According to HSE, Nb on Zr's site next to interstitial H in monoclinic ZrO2 (P21/c) (charge +1, spin 1/2, about C1 symmetry, nucleus: Nb with 7 O at 2.05 to 2.21 Å and 1 H at 2.34 Å, part of the defect and with the most spin) (remark: transition-metal guests' couplings missed their lab check; the orbital term is left out, and may be large) has an axial ⁹³Nb hyperfine coupling b (A∥ = a + 2b) of -102 MHz.